Computed values

According to vdW-DF-cx, the (11-20) facet of Al$_{3}$BN$_{2}$P$_{2}$ [No. 156] (thickness t = 8.2 Å) has an ionization potential of 4.81 eV.
According to PET-OMat-S (machine-learned potential), ZrHf$_{2}$Sc$_{8}$ [No. 2] has a min. optical phonon freq. at Γ (imag. as negative) of 70.33 cm⁻¹.
At the DFT-r2SCAN level, Ag$_{2}$BeSiSe$_{4}$ [No. 82] shows a formation energy from the elements of -0.48 eV/atom.
According to rVV10, a $\mathrm{Sc_{Hf}}$ center (site 4 of 4) in ZrHf$_{4}$S$_{2}$Se$_{8}$ [No. 156] (on 1 of 12 sublattice sites) has a calculated occupied-unoccupied gap of 0.000 eV.
According to TASK, an ultrathin sheet of PdLi$_{2}$Br$_{6}$ [No. 162] (2-layer) has an ionization potential of 7.57 eV.
According to r²SCAN+SOC, In$_{4}$Sc$_{4}$Y$_{5}$ [No. 2] has a D(E) averaged from about 0.4 eV below to about 0.4 eV above E$_{F}$ of 0.983 states/eV per atom.
According to DFT-r2SCAN, a neutral $\mathrm{Se_{As}}$ center (site 3 of 3) in Sc$_{6}$As$_{5}$Se [No. 12] (36-atom host supercell, chemical potentials taken from the elemental phases) has a defect formation energy of -0.65 eV.
According to DFT-HSE06, a (11-20) thin film of AgNiPt$_{2}$ (thickness ≈ 8 Å, Cu substituted for the outermost Ag) has a D(E) averaged from about 0.2 eV below to about 0.2 eV above E$_{F}$ of 0.311 states/eV per atom, a DOS spin polarization near E$_{F}$ of -27.40 % and a largest atomic spin magnetic moment of 1.423 μ_B.
According to HISS, Ag$_{2}$V$_{3}$ [No. 139] has a calculated band gap of 0.00 eV.
According to vdW-DF-C09, a neutral $\mathrm{Va_{Zr}}$ center in Zr$_{2}$BiNaO$_{6}$ [No. 12] (30-site supercell) (remark: doubtful) has a calculated largest energy gap near the Fermi level of 1.647 eV.
According to DFT-HSE06, the (110) surface of RbKNaSb [F-43m] (5.8 Å film) has a specific surface energy of 0.17 J/m^2.
At the DFT-HSE06 level, the (110) facet of AgLa$_{2}$Sr [No. 99] (thickness t = 8.0 Å) shows a workfunction of 2.66 eV.